SrAs2O4 (C2) by r2SCAN+rVV10 shifted to the HSE06 gap => refractive index at long wavelengths 1.81, electronic permittivity 3.27, refractive index at 589 nm 1.84, birefringence at long wavelengths 0.050, birefringence at 589 nm 0.054, Abbe number 33
K2GaAlF6 (R-3) by r2SCAN shifted to the HSE06 gap => refractive index at long wavelengths 1.54, electronic permittivity 2.36, refractive index at 589 nm 1.56, birefringence at long wavelengths 0.006, birefringence at 589 nm 0.010, Abbe number 36
C$_8$H$_{11}$NO$_3$S$_2$ (P-1, #2) by r2SCAN+rVV10 shifted to the HSE06 gap => refractive index at long wavelengths 1.78, electronic permittivity 3.18, refractive index at 589 nm 1.84, birefringence at long wavelengths 0.340, birefringence at 589 nm 0.422, Abbe number 17
Ca$_4$Nb$_2$O$_9$ (P2$_1$/c, #14) by r2SCAN shifted to the HSE06 gap => refractive index at long wavelengths 2.03, electronic permittivity 4.12, refractive index at 589 nm 2.08, birefringence at long wavelengths 0.045, birefringence at 589 nm 0.049, Abbe number 30
Li2PbThCl8 (P-1) by r2SCAN shifted to the HSE06 gap + SOC => refractive index at long wavelengths 1.80, electronic permittivity 3.26, refractive index at 589 nm 1.85, birefringence at long wavelengths 0.084, birefringence at 589 nm 0.096, Abbe number 27
CsPbBr2Cl (Cmcm) by r2SCAN shifted to the HSE06 gap + SOC => refractive index at long wavelengths 1.99, electronic permittivity 3.97, refractive index at 589 nm 2.09, birefringence at long wavelengths 0.067, birefringence at 589 nm 0.075, Abbe number 13
RbHgIrCl$_6$ (P312, #149) by r2SCAN+rVV10 shifted to the HSE06 gap => refractive index at long wavelengths 1.89, electronic permittivity 3.55, refractive index at 589 nm 1.95, birefringence at long wavelengths 0.112, birefringence at 589 nm 0.152, Abbe number 16
NaRuO4 (I41/a) by r2SCAN shifted to the HSE06 gap => refractive index at long wavelengths 2.29, electronic permittivity 5.24, refractive index at 589 nm 2.52, birefringence at long wavelengths 0.037, birefringence at 589 nm 0.594, onset of direct absorption at 1 per μm 1.80 eV